Computed values

[DFT (PBE)] Cs2NiBi2 (Cmcm, #63): enthalpy of formation = -0.2 eV/atom
[rev-vdW-DF2] Ge4Se3Te (Pm, #6), -2% biaxial strain parallel to (001): atomic volume = 24 Å³ per atom
[DFT (PBEsol)] B2NP (R3m, #160), +1.6% strain applied along the [0001] axis: atomic volume = 9 Å³ per atom
[SCAN] Ir2Pd (I4/mmm), -1.5% uniaxial strain along [001]: atomic volume = 14 Å³ per atom
[HSE06 hybrid DFT] baddeleyite-type HfO2: calculated VBM–CBM gap = 5.6 eV; vs experiment: band gap = 5.8 eV (monoclinic)
[MACE-MPA-0 (machine-learned potential)] MgZn5O6 (Cm, #8) (remark: without LO-TO splitting): ω_max(Γ) = 539 1/cm
[DFT (PBE)] SiO2 (P6_322, #182), (0001) plane strained biaxially by +2.4%, remaining dimensions unchanged: calculated VBM–CBM gap = 5.4 eV; vs experiment: unstrained SiO2 (phase not stated): band gap = 9.0 eV (300 K)
[HSE06+D3(BJ)] ScSbSe2Te, 2D sheet (remark: doubtful): EA = 3.9 eV